1. WNi2Au in P4/mmm: PBEsol+DMFT highest long-lived on-site d-electron moment in the paramagnetic (PM) phase 0.054 μB, max. d-shell μ_inst 1.034 μB, effective mass enhancement 1.253
2. rhombohedral calcium lanthanum tantalum oxide (Ca2LaTaO6) in R-3: HSE06 calculated E_g^dir 5.597 eV
3. tetragonal nickel cobalt sulfide (NiCoS2) in P-4m2, uniaxial strain ∥ [100]: +0.5%: HSE06 (remark: doubtful: the cells may be in different spin or electronic states, so their differences needn't come from the stated change) density of states within about 0.4 eV of the Fermi energy 0.131 states/eV per atom, spin polarisation in the vicinity of the Fermi level -91.60 %, highest spin moment of any atom 2.402 μB
4. orthorhombic beryllium mercury zinc sulfide (BeHgZnS3) in Imm2, -1.5% (100) biaxial strain: r2SCAN wavenumber of the lowest-lying optical phonon at the Brillouin zone centre (negative if imaginary) 32.60 cm-1, ⟨ε_∞⟩ 6.243, direction-averaged n(0) 2.498
5. tetragonal TaAu2 intermetallic in I4/mmm: LDA enthalpy of formation -0.03 eV per atom
6. Al4C2SSe in I-4, +3.6% shear strain between [100] and [001]: PBEsol wavenumber of the lowest-lying optical phonon at the Brillouin zone centre (negative if imaginary) 157.1 cm-1
7. tetragonal RhCdAuZn3 intermetallic in I4/mmm: SOGGA enthalpy of formation -0.21 eV per atom
8. tetragonal TaAu intermetallic in P4/mmm, in the TaPt lattice: EAM (force field) (remark: doubtful: it relaxed to a cell whose proportions differ from the given one's by over 8%) wavenumber of the lowest-lying optical phonon at the Brillouin zone centre (negative if imaginary) 78.07 cm-1
9. orthorhombic rhenium iron boride (ReFeB2) in Amm2, in the MnFeB2 lattice: PBEsol+SOC net spin moment 0.31 μB/atom
10. tetragonal terbium ruthenium boride (TbRu2B2) in I4/mmm, -1.5% strain along the [110] axis, no transverse cell relaxation: PET-OMat-S (machine-learned potential) (remark: without LO-TO splitting) highest optical phonon frequency at Γ 578 cm-1
11. monoclinic magnesium niobium sulfide (Mg2Nb2S7) in C2/m: HISS+SOC electron effective mass 0.58 m_0
12. rhombohedral cesium iridium telluride (CsIrTe2) in R-3m, uniaxial strain ∥ [0001]: +2.25%: PBEsol wavenumber of the lowest-lying optical phonon at the Brillouin zone centre (negative if imaginary) 47.85 cm-1
13. tetragonal cesium potassium selenide (CsKSe) in P42/mmc, in the CsKS lattice: HSE06 calculated band gap 2.54 eV
14. monoclinic CuBaSbSe3 in P21/m: PET-MAD-S 1.6 (machine-learned potential) (remark: without LO-TO splitting) highest optical phonon frequency at Γ 183 cm-1
15. orthorhombic ordered Ba0.5Ca0.5 in Cmmm: PBEsol (remark: doubtful) direction-averaged ρλ 23.64 10⁻¹⁶ Ω m²
16. CaMg2Sb2 in P-3m1: PBEsol enthalpy of formation -0.73 eV per atom
17. orthorhombic magnesium lutetium aluminum oxide (MgLuAlO4) in Imma, uniaxial strain ∥ [010]: +1%: r2SCAN E(ε) − E(0) 0.725 meV/atom, uniaxial stress (tension positive) 2.009 GPa
18. tetragonal Na2RbSbO4 in I-42m, +3% (001) biaxial strain: r2SCAN+D3(BJ) (remark: without LO-TO splitting) highest optical phonon frequency at Γ 709 cm-1
19. orthorhombic niobium silicide (Nb5Si) in Cmmm: BEEF-vdW volume per atom 17.3 Å3/atom
20. rhombohedral ordered GeSe0.5Te0.5 in R3m, +1% (0001) biaxial strain: r2SCAN+rVV10 volume per atom 27.0 Å3/atom
21. tetragonal CdNa2SiSe4 in I-4: HSE06 calculated band gap 2.96 eV
22. GaPOS3 in P1, +1.2% uniaxial strain along [001]: GW (G0W0@HSE06) calculated E_g^dir 5.299 eV
23. tetragonal ordered Mg0.2Cd0.8Te in I-4: PET-OMAD-S+D3(BJ) (machine-learned potential) bulk elastic modulus 44 GPa
24. 1T-ZrTe2, uniaxial strain ∥ [11-20]: +3%: r2SCAN+D3(BJ) (remark: without LO-TO splitting) highest optical phonon frequency at Γ 213 cm-1
25. BaInSb in P3m1: PBEsol second-order elastic constant C13 26.30 GPa, second-order elastic constant C33 33.78 GPa, second-order elastic constant C44 27.50 GPa, Poisson's ratio from the Hill-averaged bulk and shear moduli 0.298, polycrystalline longitudinal sound velocity 3.001 km/s, aggregate shear-wave velocity V_S 1.609 km/s
26. hexagonal titanium copper germanide (TiCuGe) in P-62m: PET-MAD-S 1.6 (machine-learned potential) second-order elastic constant C44 90.91 GPa, Poisson's ratio from the Hill-averaged bulk and shear moduli 0.325, polycrystalline longitudinal sound velocity 5.344 km/s, aggregate shear-wave velocity V_S 2.720 km/s, θ_D^el 373.3 K
27. hexagonal LaNi3Cu2 intermetallic in P6/mmm, -2.4% (0001) biaxial strain: optB88-vdW volume per atom 14.6 Å3/atom
28. orthorhombic magnesium cadmium telluride (MgCd5Te6) in C222, [010]–[001] shear strain: +3%: DD-r2SCANH calculated E_g^dir 2.082 eV
29. In5GaS8 in I-4, +2% uniaxial strain along [110]: HSE06 calculated band gap 0.00 eV
30. hexagonal SrPdAu4 intermetallic in P-6m2: vdW-DF-cx volume per atom 20.7 Å3/atom
31. CrRu2Si in R-3m: PBEsol enthalpy of formation -0.43 eV per atom
32. tetragonal MgB2SiN4 in I-42m: r2SCAN wavenumber of the lowest-lying optical phonon at the Brillouin zone centre (negative if imaginary) 387.6 cm-1, ⟨ε_∞⟩ 4.601, direction-averaged n(0) 2.145, optical anisotropy Δn (n_e − n_o) 0.024